Formula	System	Theory	Distance from N to the nearest W [Å]
substitutional N on one Si site 4.4 Å below the Si-terminated (112) surface of tetragonal WSi₂	N relaxes off the site	rev-vdW-DF2	2.29